- Ag2BaFeV2O8 (space group P-3m1, No. 164): MGGAC largest spin moment on one atom 3.724 μB